Computed values

[r2SCAN+rVV10] Rh (100) (Fm3̄m)/Ga₂O₃ (100) (C2/m) (remark: this method failed a lab check: work of separation): work of separation = 1.24 J/m²
[r2SCAN+rVV10] BaNbO₃ (100) (Pm3̄m)/Ru (101̄0) (P6₃/mmc): work of separation = 3.19 J/m², shortest distance across = 2.12 Å, contact potential = -2.28 eV
[r2SCAN+rVV10] Pt₃Si (110) (C2/m)/CoSn₂ (100) (I4/mcm): work of separation = 2.27 J/m², shortest distance across = 2.56 Å, contact potential = 1.12 eV
[r2SCAN+rVV10] Nb₂O₅ (100) (C2/c)/MgTi₂O₅ (001) (Cmcm): work of separation = 1.26 J/m², shortest distance across = 2.01 Å, interface dipole = 2.30 eV
[r2SCAN+rVV10] MoP (0001) (P6̄m2)/LaPt₂ (111) (Fd3̄m): work of separation = 3.54 J/m², shortest distance across = 2.43 Å, contact potential = 2.04 eV
[r2SCAN+rVV10] Na₂Te (111) (Fm3̄m)/Al₄C₃ (0001) (R3̄m): work of separation = 0.339 J/m², shortest distance across = 2.82 Å, interface dipole = -0.466 eV
[r2SCAN+rVV10] Au (100) (Fm3̄m)/Ba₂ZnN₂ (001) (I4/mmm) (remark: this method failed a lab check: work of separation): work of separation = 1.21 J/m²
[r2SCAN+rVV10] NbB₂ (0001) (P6/mmm)/Y₃Ge₅ (001) (Fdd2): work of separation = 3.64 J/m², shortest distance across = 2.47 Å, contact potential = 0.193 eV
[r2SCAN+rVV10] Nb₃Te (110) (Pm3̄n)/Cu (110) (Fm3̄m), fit 4: work of separation = 4.27 J/m², shortest distance across = 2.59 Å, contact potential = -0.862 eV
[r2SCAN+rVV10] P42/mnm TiO2(100) on P63/mmc MoTe2(0001): work of separation = 0.306 J/m², shortest distance across = 3.29 Å, interface dipole = 0.398 eV
[r2SCAN+rVV10] Im-3m W(110) on P63/mmc Zr(0001), fit 4: work of separation = 4.95 J/m², shortest distance across = 2.79 Å, contact potential = 0.624 eV
[r2SCAN+rVV10] Na (110) on top of YF₃ (010) (remark: this method failed a lab check: a work of adhesion's change between two substrates): work of separation = 0.340 J/m², work of adhesion (at most twice the metal's surface energy) = 0.344 J/m², contact angle = 71.9 degrees